r2SCAN gives SrYAgSe3 (space group C2/m) a V/N of 26.2 A^3/atom.
B3PW91 predicts that Ba2GaSbO6 (space group Fm-3m) has a V/N of 13.1 A^3/atom.
PET-OMat-S (machine-learned potential) gives InGaAl2Sb3As (space group Cm) a V/N of 29.8 A^3/atom.
r2SCAN predicts that orthorhombic Al3BP3As (space group No. 25) ((001) in-plane biaxial strain of -0.5%) has a V/N of 18.5 A^3/atom.